DFT results

At the vdW-DF-C09 level, an orthorhombic Fe2Pt3Al(010) slab (space group #65) (17.5 Å film) shows an electronic density of states near the Fermi level (within about 0.2 eV) of 0.684 states/eV per atom, a degree of spin polarisation around EF of -52.43 % and a largest atomic spin magnetic moment of 3.099 μB. According to mBEEF, rhombohedral GeSi8C (space group #160) has an electronic density of states near the Fermi level (within about 0.2 eV) of 0.034 states/eV per atom. At the WC level, a tetragonal CaAu2In2(100) slab (space group #139) (8.6 Å film) shows an electronic density of states near the Fermi level (within about 0.2 eV) of 0.607 states/eV per atom. According to DFT-HSE06, a trigonal Hf2TaC2N(11-20) slab (space group #156) (8.0 Å film) has an electronic density of states near the Fermi level (within about 0.2 eV) of 0.276 states/eV per atom. According to DFT-r2SCAN, Cr2ZnC (space group R-3m) has an electronic density of states near the Fermi level (within about 0.2 eV) of 0.890 states/eV per atom and a ⟨vF⟩ of 2.666 10⁵ m/s. At the DFT-r2SCAN level, an orthorhombic Hf2ZrIrAu2Al3(010) slab (space group #38) (11.6 Å film) shows an electronic density of states near the Fermi level (within about 0.2 eV) of 0.463 states/eV per atom. According to DFT-PBEsol, a (100)-oriented slab of MoB (about 8 Å thick, with Ta for the outermost Mo) has an electronic density of states near the Fermi level (within about 0.2 eV) of 0.642 states/eV per atom. According to TASK, a monoclinic Au2GaTe3(010) slab (space group #9) (6.6 Å film) has an electronic density of states near the Fermi level (within about 0.2 eV) of 0.427 states/eV per atom. At the DFT-r2SCAN level, an orthorhombic Mg2Zn3Ga4(110) slab (space group #69) (8.8 Å film) (remark: doubtful: the cells may differ in a second way, such as a distortion that only some of them made, so their differences needn't come from the stated change) shows an electronic density of states near the Fermi level (within about 0.2 eV) of 0.290 states/eV per atom. At the optB88-vdW level, an orthorhombic TiFeP(001) slab (space group #62) (13.4 Å film) shows an electronic density of states near the Fermi level (within about 0.2 eV) of 0.797 states/eV per atom, a degree of spin polarisation around EF of -10.04 % and a largest atomic spin magnetic moment of 1.477 μB. At the r2SCAN+SOC level, a monoclinic BaPtAuBiSb(100) slab (space group #11) (9.8 Å film) shows an electronic density of states near the Fermi level (within about 0.2 eV) of 0.408 states/eV per atom. At the DFT-PBEsol level, a tetragonal ZrAg4(110) slab (space group #87) (13.9 Å film) shows an electronic density of states near the Fermi level (within about 0.2 eV) of 0.415 states/eV per atom.